Calculations on HfZr2W3N6 (P3, No. 143) with PBE (remark: doubtful: it includes the strain energy of another functional's geometry) yield a formation energy of -1.09 eV/atom.

Calculations on a neutral C vacancy in BaHfCCl (R3m) (28-atom cell, from the pure elements) with MACE-MPA-0 (machine-learned potential) yield a formation enthalpy of 2.20 eV.